SiH(NMe2)3 adsorbed on bare In0.5Ga0.5As(110), coverage 0.69 per nm², intact by r²SCAN+rVV10 (remark: the alloy is an ordered stand-in) -> shortest bond from adsorbate N to surface In 2.45 angstrom, largest change in Si-N bond length on adsorption 0.078 angstrom, largest change in C-N bond length on adsorption 0.032 angstrom